{"formula": "Ta4N5", "sg": "I4/m, tetragonal", "case": "(001) face, 6.4 Å slab", "xc": "r²SCAN", "average DOS within approximately ±0.2 eV of the Fermi level [states/eV per atom]": 0.301}
{"formula": "NbSiC2", "sg": "P3m1", "case": "N substituting for C (next to 3 Si), 1 in 16", "xc": "PBE", "average DOS within approximately ±0.4 eV of the Fermi level [states/eV per atom]": 0.317}